Calculated properties

triclinic GePbSi₃C₄Sn (P1)
functional: PET-OMAD-S (machine-learned potential)
vt (polycrystal): 3.821 km s⁻¹
Debye characteristic temperature from elastic data: 517.2 K

trigonal SnPb₅Te₆ (P-31m)
functional: PET-OMat-S (machine-learned potential)
vt (polycrystal): 1.527 km s⁻¹
Debye characteristic temperature from elastic data: 154.2 K

K2MgGeSe2S2 (C2)
functional: GGA-PBEsol
vt (polycrystal): 2.070 km s⁻¹
Debye characteristic temperature from elastic data: 235.1 K

Cs2Ag2HfSe3S (P1)
functional: GGA-PBEsol
vt (polycrystal): 1.561 km s⁻¹
Debye characteristic temperature from elastic data: 166.7 K